First-principles data

Task: estimate the Meep, on PBEsol result for Hf4PdCu (space group Cmmm) (gap: HSE06, wavelength: 248, period: 100, width: 30, height: 150).
Answer: wire grid polarizer contrast ratio at 248 nm 31.6 dB and transmission of the wire grid at 248 nm 46 %

Task: estimate the Meep, on r²SCAN+U with the gap of VASP's G₀W₀@r²SCAN result for 2H-AgFeO2 (space group P63/mmc) (gap: G0W0, wavelength: 248, period: 100, width: 30, height: 150).
Answer: wire grid polarizer contrast ratio at 248 nm 38.1 dB and transmission of the wire grid at 248 nm 43 %

Q: What does Meep, on r²SCAN give for orthorhombic HfIrZn (space group Pnma)?
A: The wire grid polarizer contrast ratio at 248 nm is 29.8 dB and the transmission of the wire grid at 248 nm is 47 %.

Task: estimate the Meep, on r²SCAN result for orthorhombic Ba<sub>2</sub>PdSi<sub>3</sub> (space group Fmmm).
Answer: wire grid polarizer contrast ratio at 248 nm 23.3 dB and transmission of the wire grid at 248 nm 44 %

Q: What does Meep, on r²SCAN+U with the gap of HSE06 give for tetragonal Sr<sub>2</sub>NiMoO<sub>6</sub> (gap: HSE06, wavelength: 248, period: 100, width: 30, height: 100)?
A: The wire grid polarizer contrast ratio at 248 nm is 29.3 dB and the transmission of the wire grid at 248 nm is 54 %.

Task: estimate the Meep, on r²SCAN result for cubic ordered Hf<sub>0.75</sub>Zr<sub>0.25</sub>C (space group Pm-3m).
Answer: wire grid polarizer contrast ratio at 248 nm 40.5 dB and transmission of the wire grid at 248 nm 43 %

Task: estimate the Meep, on r²SCAN with the gap of G₀W₀@r²SCAN result for cubic TiV<sub>2</sub>O<sub>7</sub> (space group Pa-3) (gap: G0W0, wavelength: 248, period: 100, width: 30, height: 150).
Answer: wire grid polarizer contrast ratio at 248 nm 33.1 dB and transmission of the wire grid at 248 nm 45 %

Task: estimate the Meep, on r²SCAN result for hexagonal LiSrCd<sub>4</sub> (space group P6/mmm).
Answer: wire grid polarizer contrast ratio at 248 nm 11.1 dB and transmission of the wire grid at 248 nm 37 %

Q: What does Meep, on r²SCAN+rVV10 give for orthorhombic ScTe<sub>2</sub> (space group Immm)?
A: The wire grid polarizer contrast ratio at 248 nm is 22.4 dB and the transmission of the wire grid at 248 nm is 45 %.

Q: What does Meep, on r²SCAN with the gap of VASP's r²SCAN give for La2ZnFeO6 (space group R-3) (gap: own, wavelength: 248, period: 100, width: 30, height: 150)?
A: The wire grid polarizer contrast ratio at 248 nm is 12.2 dB and the transmission of the wire grid at 248 nm is 60 %.

Task: estimate the Meep, on r²SCAN result for L10 NiCu (space group P4/mmm).
Answer: wire grid polarizer contrast ratio at 248 nm 22.5 dB and transmission of the wire grid at 248 nm 44 %

Q: What does Meep, on r²SCAN with the gap of HSE06 give for tetragonal CuMg<sub>2</sub>AlSe<sub>4</sub> (space group I-42m)?
A: The wire grid polarizer contrast ratio at 248 nm is 16.9 dB and the transmission of the wire grid at 248 nm is 57 %.

Q: What does Meep, on r²SCAN with the gap of HSE06 give for MgNiTe2 (space group P-3m1)?
A: The wire grid polarizer contrast ratio at 248 nm is 45.6 dB and the transmission of the wire grid at 248 nm is 38 %.

Q: What does Meep, on r²SCAN+U with the gap of HSE06 give for mullite-type Bi<sub>2</sub>Fe<sub>4</sub>O<sub>9</sub>?
A: The wire grid polarizer contrast ratio at 248 nm is 22.2 dB and the transmission of the wire grid at 248 nm is 50 %.

Q: What does Meep, on r²SCAN+U give for tetragonal CuCo<sub>2</sub>O<sub>4</sub> (space group I4<sub>1</sub>/amd) (gap: own, wavelength: 248, period: 100, width: 30, height: 150)?
A: The wire grid polarizer contrast ratio at 248 nm is 23.6 dB and the transmission of the wire grid at 248 nm is 46 %.

Task: estimate the Meep, on r²SCAN+U with the gap of HSE06 result for orthorhombic Sc<sub>3</sub>WO<sub>7</sub> (space group C222<sub>1</sub>).
Answer: wire grid polarizer contrast ratio at 248 nm 17.5 dB and transmission of the wire grid at 248 nm 56 %

Task: estimate the Meep, on r²SCAN result for orthorhombic Ni<sub>2</sub>MnIrO<sub>8</sub> (space group Cmmm).
Answer: wire grid polarizer contrast ratio at 248 nm 22.8 dB and transmission of the wire grid at 248 nm 45 %

Task: estimate the Meep, on r²SCAN with the gap of HSE06 result for Ca<sub>2</sub>FeIrO<sub>6</sub> double perovskite.
Answer: wire grid polarizer contrast ratio at 248 nm 18.5 dB and transmission of the wire grid at 248 nm 47 %

Task: estimate the Meep, on r²SCAN+U with the gap of HSE06 result for monoclinic NaNiO<sub>2</sub>.
Answer: wire grid polarizer contrast ratio at 248 nm 21.5 dB and transmission of the wire grid at 248 nm 50 %

Task: estimate the Meep, on r²SCAN+rVV10 result for orthorhombic Sc<sub>4</sub>Sb<sub>3</sub>S (space group Cmmm).
Answer: wire grid polarizer contrast ratio at 248 nm 26.8 dB and transmission of the wire grid at 248 nm 45 %

Q: What does an index that was given by hand give for rhombohedral MnFe<sub>3</sub>Si<sub>4</sub> (space group R3) (gap: HSE06, wavelength: 248, period: 100, width: 30, height: 150) (remark: with an index that was given by hand)?
A: The wire grid polarizer contrast ratio at 248 nm is 29.7 dB, the transmission of the wire grid at 248 nm is 50 %, the index of refraction of the film at 248 nm is 1.96 and the Im(ñ) of the film at 248 nm is 2.80.

Q: What does Meep, on r²SCAN+U with the gap of HSE06 give for Zn2V4O9 (space group C2/c)?
A: The wire grid polarizer contrast ratio at 248 nm is 18.0 dB and the transmission of the wire grid at 248 nm is 54 %.

Task: estimate the Meep, on r²SCAN+U with the gap of HSE06 result for NiTiTeO6 (space group P-31c).
Answer: wire grid polarizer contrast ratio at 248 nm 16.2 dB and transmission of the wire grid at 248 nm 58 %

Q: What does Meep, on r²SCAN give for MgSb (space group P4/nmm)?
A: The wire grid polarizer contrast ratio at 248 nm is 23.8 dB and the transmission of the wire grid at 248 nm is 52 %.